Calculated properties

Task: estimate the RPBE//rev-vdW-DF2 result for the reaction H2O* → OH* + H* on Mo(110) precovered with 2.3 acac per nm² (1.75 nm² cell, acac: acetylacetonate) (remark: the layer has a lower arrangement that the search missed; the barrier may be too high, as the path starts above the reactants' lowest state; any barrier to entering the layer is left out).
Answer: energy of the transition state relative to the gas-phase reactant 0.63 eV

Q: What does rev-vdW-DF2 give for HCOOH(ads) → HCO(ads) + OH(ads) on Ir(111) at an acac precoverage of 3.1 nm⁻² (1.61 nm² cell, acac: acetylacetonate) (remark: this method missed its lab check on clean surfaces' barriers; the layer has a lower arrangement that the search missed; counts from the reactant's rearranged layer; the top may be too high, as its layer is in a higher form than the reactant's; the search may have missed a lower arrangement of the layer; any barrier to entering the layer is left out)?
A: The energy of the transition state relative to the gas-phase reactant is 0.22 eV.

Task: estimate the optB88-vdW//rev-vdW-DF2 result for the elementary step CH3CH2I* → CH3CHI* + H* on CH3-covered Ru(0001) with 5.9 preadsorbed CH3 per nm² (1.02 nm² cell) (remark: the same calculation in rev-vdW-DF2 missed its lab check on clean surfaces' barriers; the barrier may be too high, as the path starts above the reactants' lowest state; any barrier to entering the layer is left out).
Answer: energy of the transition state relative to the gas-phase reactant 0.01 eV

Q: What does optB88-vdW//rev-vdW-DF2 give for the reaction C6H6* → cyclo[CCHCHCHCHCH]* + H* on Si-terminated tetragonal WSi2(112) precovered with 14.5 Si per nm² (1.24 nm² cell) (remark: the same calculation in rev-vdW-DF2 missed its lab check on clean surfaces' barriers; the search may have missed a lower arrangement of the layer)?
A: The energy of the transition state relative to the gas-phase reactant is 0.10 eV and the energy of the transition state less that on the clean surface, both relative to the gas is -0.28 eV.

Q: What does rev-vdW-DF2 give for the reaction SiHCl3* → SiHCl2* + Cl* on Si-terminated IrSi(011) (axes b < a < c) precovered with 19.1 Ir per nm² (1.57 nm² cell) (remark: this method missed its lab check on clean surfaces' barriers; the surface itself rearranges; the saddle is mainly another motion than the bond's breaking)?
A: The energy of the transition state relative to the gas-phase reactant is -0.50 eV.

Q: What does optB88-vdW//rev-vdW-DF2 give for the reaction Al(C2H5)3* → Al(C2H5)2* + C2H5* on Al-terminated θ-CuAl2(001) precovered with 6.2 C2H5 per nm² (1.46 nm² cell) (remark: the same calculation in rev-vdW-DF2 missed its lab check on clean surfaces' barriers; the layer has a lower arrangement that the search missed; the surface itself rearranges; the layer rearranges into a higher form than its reference, and a lower one may exist)?
A: The energy of the transition state relative to the gas-phase reactant is 1.61 eV.

Q: What does rev-vdW-DF2 give for the reaction N2H4* → 2 NH2* on Rh(111) precovered with 2.5 Me-amd per nm² (1.57 nm² cell, Me-amd: N,N'-dimethylacetamidinate) (remark: this method missed its lab check on clean surfaces' barriers; any barrier to entering the layer is left out)?
A: The energy of the transition state relative to the gas-phase reactant is -0.74 eV.

Task: estimate the r2SCAN+rVV10//rev-vdW-DF2 result for the reaction AlH3(N(CH3)3)* → AlH3* + N(CH3)3* on Al/Ni-terminated NiAl(110) precovered with 2.4 dmap per nm² (1.64 nm² cell, dmap: 1-dimethylamino-2-propoxide) (remark: the same calculation in rev-vdW-DF2 missed its lab check on clean surfaces' barriers; the layer has a lower arrangement that the search missed; the barrier may be far too high, as the path may not begin at the reactant's lowest pose; any barrier to entering the layer is left out).
Answer: energy of the transition state relative to the gas-phase reactant -1.31 eV

Q: What does RPBE//rev-vdW-DF2 give for the reaction Sc(MeCp)3* → Sc(cyclo[C(CH2)CHCHCHCH])(MeCp)2* + H* on Al/Sc-terminated Al3Sc(111) precovered with 2.5 CH3CH(CH2)CH3 per nm² (2.03 nm² cell) (remark: the surface itself rearranges; the layer rearranges into a higher form than its reference, and a lower one may exist; any barrier to entering the layer is left out)?
A: The energy of the transition state relative to the gas-phase reactant is 2.51 eV.

Task: estimate the RPBE//rev-vdW-DF2 result for the dissociation of adsorbed MoO2Br2 into adsorbed MoOBr2 and O on Br-covered, Si-terminated tetragonal MoSi2(112) (6.5 Br nm⁻²) (1.24 nm² cell) (remark: the layer has a lower arrangement that the search missed; the saddle has no imaginary mode on a rigid slab; the surface itself rearranges).
Answer: energy of the transition state relative to the gas-phase reactant 1.86 eV and energy of the transition state less that on the clean surface, both relative to the gas 2.89 eV

Q: What does r2SCAN+rVV10//rev-vdW-DF2 give for the reaction Ni(CH2CHCH2)(Cp)* → Ni(CH2CHCH)(Cp)* + H* on Ni/Si-terminated NiSi(111) precovered with 5.2 Cl per nm² (1.16 nm² cell) (remark: the same calculation in rev-vdW-DF2 missed its lab check on clean surfaces' barriers; the layer rearranges into a higher form than its reference, and a lower one may exist; the search may have missed a lower arrangement of the layer; the barrier may be too low, as DFT didn't follow the whole path; any barrier to entering the layer is left out)?
A: The energy of the transition state relative to the gas-phase reactant is -0.12 eV.

Task: estimate the rev-vdW-DF2 result for Al(C2H5)3* → Al(C2H5)2* + C2H5* on C2H5-precovered (4.4 nm⁻²) Al/Co-terminated CoAl(110) (0.91 nm² cell) (remark: this method missed its lab check on clean surfaces' barriers; the layer rearranges into a higher form than its reference, and a lower one may exist; getting through the layer probably has a higher barrier).
Answer: energy of the transition state relative to the gas-phase reactant -0.12 eV

Q: What does rev-vdW-DF2 give for the elementary step SiHCl3* → SiHCl2* + Cl* on CoSi(100) (Co/Si termination) precovered with 8.5 Cl nm⁻² (1.17 nm² cell) (remark: this method missed its lab check on clean surfaces' barriers; the saddle has no imaginary mode on a rigid slab; the layer rearranges into a higher form than its reference, and a lower one may exist; any barrier to entering the layer is left out)?
A: The energy of the transition state relative to the gas-phase reactant is 2.27 eV.

Task: estimate the r2SCAN+rVV10//rev-vdW-DF2 result for the reaction HF* → F* + H* on Ru/Si-terminated CsCl-type RuSi(110) precovered with 14.4 F per nm² (0.97 nm² cell) (remark: the same calculation in rev-vdW-DF2 missed its lab check on clean surfaces' barriers; the layer has a lower arrangement that the search missed; the surface itself rearranges; counts from the reactant's rearranged layer; the search may have missed a lower arrangement of the layer; may include a further rebuilding of the surface; the layer is metastable).
Answer: energy of the transition state relative to the gas-phase reactant 1.05 eV

Q: What does optB88-vdW//rev-vdW-DF2 give for Si3H8* → SiH3SiH2SiH2* + H* on F-precovered, Si-terminated Mo3Si(110) (14.8 F/nm²) (1.35 nm² cell) (remark: the same calculation in rev-vdW-DF2 missed its lab check on clean surfaces' barriers; the layer has a lower arrangement that the search missed; the surface itself rearranges; counts from the reactant's rearranged layer; the top may be too high, as its layer is in a higher form than the reactant's; may include a further rebuilding of the surface; any barrier to entering the layer is left out)?
A: The energy of the transition state relative to the gas-phase reactant is 0.17 eV.

Q: What does r2SCAN+rVV10//rev-vdW-DF2 give for the reaction RuCp2* → Ru(cyclo[CCHCHCHCH])(Cp)* + H* on Al-terminated RuAl(100) precovered with 14.9 Al per nm² (1.61 nm² cell) (remark: the same calculation in rev-vdW-DF2 missed its lab check on clean surfaces' barriers; the layer is metastable; DFT didn't follow the whole path)?
A: The energy of the transition state relative to the gas-phase reactant is 0.24 eV.